Formula	Symmetry	System	Method	Remark	Result
Y₄PdAg₂Ga	R-3m	(10-10) surface plane, 7.2 Å thin film	optB88-vdW	-	work function 3.36 eV
Hf₃Co₄Ge₂Si₂	Immm	-	HSE12s	doubtful: the run may have ended in a false, metastable or unconverged electronic or spin state	density of states within about 0.4 eV of the Fermi level 0.303 states/eV per atom
WVS₄	Cm	free-standing 2D crystal, 1 monolayer	mBEEF	-	density of states within about 0.2 eV of the Fermi level 0.441 states/eV per atom
In₃GaAl₂N₆	C2	(100) surface plane, 5.0 Å thin film	PBEsol	-	surface energy 1.89 J/m²
Mg3CdS2Se2	Cmm2	neutral Se-on-S antisite, 32-atom cell, from the pure elements	PET-MAD-S 1.6 (machine-learned potential)	-	formation energy 0.34 eV
SnMoSe₄	Cm	free-standing 2D crystal, 1 monolayer	mBEEF	doubtful: it includes the strain energy of another functional's geometry	formation energy -0.15 eV per atom
ordered inverse spinel Zn₂TiO₄	-	Co_{Zn} (6-fold site), site fraction 1/8	PBEsol	-	net spin moment of the cell 3 μB; largest spin moment on one atom 2.507 μB
Sc3ZnO	Pm-3m	N substituting for O, 1 in 7	HSE12	-	density of states within about 0.4 eV of the Fermi level 0.316 states/eV per atom
BeO	P4₂/mnm	Pt_{Be}, dopant: Pt, 6.25%	rev-vdW-DF2	-	net spin moment of the cell 2 μB; largest spin moment on one atom 1.207 μB
Cd₂Hg₃ZnS₆	P3m1	V_{S}⁰ (site 5 of 6), 48-site supercell	HSE06	-	theoretical widest gap near the Fermi level 1.343 eV; theoretical gap between filled and empty levels 1.343 eV
Zr₄GaB	P4/mcc	-	PBEsol	-	volume 17.9 Å³ per atom
Ti₃VC₂N₂	P4/mmm	Nb_{V}, site fraction 1/4	r2SCAN+SOC	-	density of states within about 0.4 eV of the Fermi level 0.405 states/eV per atom
KRhF₆	R-3	(11-20) surface plane, 3.7 Å thin film	PBEsol	-	work function 7.49 eV
TiTa₂Sb	P4₂/mmc	Mg_{Ti}, site fraction 1/8	r2SCAN	-	lattice constant a 5.293 Å; lattice constant c 5.212 Å; mean distance from the doped site to its 2 nearest neighbours 2.700 Å; change in volume per atom 0.566 %
Ti₆In₂O	Fm-3m	(111) surface plane, 4.8 Å thin film	SevenNet-l3i5 (machine-learned potential)	-	surface energy 1.37 J/m²
BaZnIn4	Cmcm	(110) surface, 13.5 Å film	r2SCAN	-	work function 3.19 eV
Sc₃SiTe₂	C2/m	I_{Te} (site 2 of 3), site fraction 1/12	r2SCAN+SOC	doubtful: it includes the strain energy of another functional's geometry	substitution energy 0.79 eV
BaLaAu₄	P6/mmm	-	PBEsol	-	bulk modulus 64 GPa
clinohedrite (CaH₂ZnSiO₅)	-	V_{H}⁰ (site 2 of 2), 40-site supercell	r2SCAN50	doubtful	theoretical widest gap near the Fermi level 6.717 eV
CrMnSb₂O₈	Cmmm	-	PBEsol	not the ground state	longitudinal speed of sound in a polycrystal 7.140 km/s; transverse speed of sound in a polycrystal 3.844 km/s; elastic Debye temperature 576.6 K
D019 Ti3Sn	P63/mmc	Ir substituting for Sn, 1 in 6	vdW-DF3-opt2	doubtful: it includes the strain energy of another functional's geometry	substitution energy 0.03 eV
TiMn₂Ga₅	I4/mmm	(100) surface plane, 5.7 Å thin film	MACE-MPA-0 (machine-learned potential)	-	surface energy 1.27 J/m²
Cs₂Y₂S₃Te	P3m1	-	PBEsol	-	volume 30.0 Å³ per atom
Ti₄C₂GeSn	P-6m2	In_{Sn}, site fraction 1/4	HSE06	-	density of states within about 0.4 eV of the Fermi level 0.317 states/eV per atom